According to WC, ordered CdSe0.5S0.5 (space group No. 123) (remark: doubtful: it includes the strain energy of another functional's geometry) has an enthalpy of mixing ΔH_mix from the Fm-3m end members CdS and CdSe of 16.14 meV/atom.